Calculated properties

When an Ag(111) coating on Li3PO4(110) is calculated with r²SCAN+rVV10, the separation between the metal and substrate slabs is 2.52 Å.

We ran r²SCAN+rVV10 on R3m NiS(11-20) on Cmce P(010) (remark: this method failed a lab check: work of separation) and found that its separation work is 0.391 J m⁻².

We ran r²SCAN+rVV10 on Fm-3m ThN(100) on Fm-3m Cu(100) and found that its separation work is 2.42 J m⁻², its shortest distance across the interface is 3.20 Å and its work function difference (ThN minus Cu) is -2.07 eV.

We ran r²SCAN+rVV10 on body-centered cubic Li(110)/hexagonal TaSi2(10-11), lattice match 4 and found that its separation work is 2.21 J m⁻², its shortest distance across the interface is 2.43 Å and its work function difference (Li minus TaSi2) is -1.78 eV.

We ran r²SCAN on Ge1 Ir1 Ti1 (Pnma, #62) and found that its bulk modulus B0 is 205 GPa.

When hexagonal InN(10-10) covered by cubic Ar(100) is calculated with r²SCAN+rVV10 with HSE06 band edges, the band offset VBM(Ar) − VBM(InN) is -5.33 eV and the band offset CBM(Ar) − CBM(InN) is 4.39 eV.

We ran r²SCAN+rVV10 with HSE06 band edges on a film of tetragonal TaP(001) on chalcopyrite CaGeN2(110) (remark: this method failed a lab check: a barrier's change between two metals on one substrate) and found that its n-type Schottky barrier is 1.79 eV and its p-type Schottky barrier is 2.22 eV.

We ran r²SCAN on a C1 Ga1 Hf2(10-10) slab (P63/mmc, #194) and found that its E_surf is 2.0 J m⁻².